{"compound": "tetragonal HgAl2GeSb4", "space_group": "No. 121", "method": "r²SCAN", "bulk modulus [GPa]": 52}
{"compound": "rhombohedral Ta8InSn intermetallic", "space_group": "No. 166", "method": "r²SCAN", "bulk modulus [GPa]": 185}
{"compound": "half-Heusler HfIrSb", "space_group": "No. 216", "method": "r²SCAN", "bulk modulus [GPa]": 169}
{"compound": "cubic Sc3MoN4 (scandium molybdenum nitride)", "space_group": "No. 221", "method": "r²SCAN", "bulk modulus [GPa]": 230}